Computed values

Calculations on N on As's site next to a vacancy of Ga in zinc-blende GaAs (space group F-43m) (charge -1, spin 1, about Cs symmetry, nucleus: As with 3 Ga at 2.44 to 2.46 Å, with the most spin, mean of 2 alike) with PBEsol on HSE06 geometries (remark: the isotropic part lacks core polarization; in a test radical the isotropic part was over 25% off the all-electron value) yield an isotropic ⁷⁵As hyperfine coupling a of 136 MHz and an axial ⁷⁵As hyperfine coupling b (A∥ = a + 2b) of 46.7 MHz.